Formula  Case  Theory  Remark  Conduction-band shift ΔEc relative to the undoped crystal, aligned at the host cores [eV]  Band-unfolding weight of the CBM state [%]  Be-projected weight of the conduction-band edge [%]
Be-doped 3C-SiC (F-43m) with 6.25% of the Si sites substituted (3.0×10²¹ cm⁻³)  periodic array of neutral dopants, at the undoped r2SCAN lattice, site symmetry -43m, no spin-orbit coupling  HSE06 on r²SCAN geometries  not checked against measurements; another form is close in energy, and other methods may prefer it; its carriers are neither clearly free nor bound  0.277  99  1.2